Simulation summary

1. cubic TiAgTl2F6 in Fm-3m: DFT (PBE) (remark: doubtful) D(E) averaged from about 0.4 eV below to about 0.4 eV above E_F 0.494 states/eV per atom